Calculated properties

## TaV$_{2}$ Laves phase (No. 227), Ta-site Hf, substitution level 1/8
GGA-PBEsol results
remark: doubtful
density of electronic states g(E) within roughly 0.4 eV on either side of the Fermi level: 1.108 states/eV per atom

## TaWN2 (Imm2)
GGA-PBE results
density of electronic states g(E) within roughly 0.4 eV on either side of the Fermi level: 0.373 states/eV per atom

## Ag$_{6}$InSn (No. 123), Sn-site As, +3% (001) epitaxial strain, dopant fraction 1/4
GGA-PBEsol results
remark: doubtful
density of electronic states g(E) within roughly 0.4 eV on either side of the Fermi level: 0.267 states/eV per atom

## anti-NiAs-type NbN, N-site P, 5.56% P substitution
GGA-PBE results
density of electronic states g(E) within roughly 0.4 eV on either side of the Fermi level: 0.250 states/eV per atom

## L12 YAl$_{3}$, Y-site Ca, 25% Ca substitution
r²SCAN results
density of electronic states g(E) within roughly 0.4 eV on either side of the Fermi level: 0.290 states/eV per atom

## Fe$_{7}$Co$_{4}$Ni$_{3}$ (No. 123), Fe-site Cu (site 3 of 4), 7.14% Cu substitution
GGA-PBEsol results
density of electronic states g(E) within roughly 0.4 eV on either side of the Fermi level: 0.965 states/eV per atom
near-E$_{F}$ spin polarization: -65.71 %
net spin magnetic moment per cell: 52.88 Bohr magnetons
largest local magnetic moment (spin contribution): 2.744 Bohr magnetons

## Pd$_{5}$Al$_{3}$ (No. 55)
LAK results
density of electronic states g(E) within roughly 0.4 eV on either side of the Fermi level: 0.310 states/eV per atom

## Na2Al2SiGe (P4mm), Zr substituting for Na (next to 4 Al, 4 Ge, 4 Na and 1 Si), 1 in 8
GGA-PBEsol results
density of electronic states g(E) within roughly 0.4 eV on either side of the Fermi level: 0.323 states/eV per atom

## LuCoMnSi$_{2}$ (No. 119), Lu-site Ti, substitution level 1/5
GGA-PBE results
density of electronic states g(E) within roughly 0.4 eV on either side of the Fermi level: 0.780 states/eV per atom
near-E$_{F}$ spin polarization: -35.92 %
net spin magnetic moment per cell: 11.1 Bohr magnetons
largest local magnetic moment (spin contribution): 2.180 Bohr magnetons

## Ta$_{5}$NbN$_{6}$ (No. 25), N-site C (site 3 of 4), substitution level 1/12
r2SCAN+rVV10 results
density of electronic states g(E) within roughly 0.4 eV on either side of the Fermi level: 0.232 states/eV per atom

## NiAs-type CrSb (P63/mmc), (11-20) surface, 4.0 Å film
GGA-PBE results
density of electronic states g(E) within roughly 0.4 eV on either side of the Fermi level: 0.527 states/eV per atom
near-E$_{F}$ spin polarization: 63.06 %
largest local magnetic moment (spin contribution): 3.213 Bohr magnetons

## Ta$_{3}$Nb$_{2}$VN$_{6}$ (No. 143), neutral N-site vacancy (next to 1 Nb, 3 Ta and 1 V), 36 atoms/cell
GGA-PBEsol results
density of electronic states g(E) within roughly 0.4 eV on either side of the Fermi level: 0.234 states/eV per atom
near-E$_{F}$ spin polarization: 6.74 %
net spin magnetic moment per cell: 0.879 Bohr magnetons
largest local magnetic moment (spin contribution): 0.622 Bohr magnetons

## TiN (I4/mmm), C substituting for N, under -0.75% of biaxial strain in the (001) plane, 25% C
LAK results
density of electronic states g(E) within roughly 0.4 eV on either side of the Fermi level: 0.304 states/eV per atom

## Se (No. 221)
GGA-PBEsol results
density of electronic states g(E) within roughly 0.4 eV on either side of the Fermi level: 0.495 states/eV per atom

## AuAg5 (P-3m1)
GGA-PBE results
remark: doubtful
density of electronic states g(E) within roughly 0.4 eV on either side of the Fermi level: 0.249 states/eV per atom

## ReO3-type MoO$_{3}$ (No. 221), neutral Cu interstitial defect, 32 atoms/cell
DFT-LDA results
density of electronic states g(E) within roughly 0.4 eV on either side of the Fermi level: 0.251 states/eV per atom

## Fe$_{6}$GaBi (No. 187), Fe-site Cu (site 1 of 2), substitution level 1/18
r²SCAN results
density of electronic states g(E) within roughly 0.4 eV on either side of the Fermi level: 0.502 states/eV per atom
near-E$_{F}$ spin polarization: -32.88 %
net spin magnetic moment per cell: 43.88 Bohr magnetons
largest local magnetic moment (spin contribution): 2.719 Bohr magnetons

## TaTiW$_{2}$ (No. 10), W-site Bi, 6.25% Bi substitution
r²SCAN results
density of electronic states g(E) within roughly 0.4 eV on either side of the Fermi level: 0.938 states/eV per atom

## NbWO$_{4}$ (No. 187), W-site Bi, +1.5% (0001) epitaxial strain, dopant fraction 1/4
GGA-PBEsol results
remark: doubtful
density of electronic states g(E) within roughly 0.4 eV on either side of the Fermi level: 0.453 states/eV per atom

## Li (No. 229)
GGA-PBEsol results
density of electronic states g(E) within roughly 0.4 eV on either side of the Fermi level: 0.486 states/eV per atom

## BaSr3 (Fm-3m), neutral Ba-on-Sr antisite (next to 4 Ba and 4 Sr), 32-atom cell
r²SCAN results
density of electronic states g(E) within roughly 0.4 eV on either side of the Fermi level: 1.403 states/eV per atom

## TiMoSi$_{2}$ (No. 31), neutral Mo-on-Ti antisite defect, 32 atoms/cell
GGA-PBEsol results
density of electronic states g(E) within roughly 0.4 eV on either side of the Fermi level: 0.597 states/eV per atom

## TaNb$_{2}$MoAl$_{12}$ (No. 47), neutral Mo-on-Nb antisite defect, 32 atoms/cell
r²SCAN results
density of electronic states g(E) within roughly 0.4 eV on either side of the Fermi level: 0.312 states/eV per atom

## YRu$_{2}$Si$_{2}$ (No. 139), Si-site Sb, substitution level 1/10
GGA-PBEsol results
density of electronic states g(E) within roughly 0.4 eV on either side of the Fermi level: 0.505 states/eV per atom